Computed values

* InScSb₂Te₆ [R3m]: DFT (LDA) ΔE_f -0.43 eV atom⁻¹
* K4AuI2Cl [P2/m]: PBEsol+D3 ΔE_f -1.44 eV atom⁻¹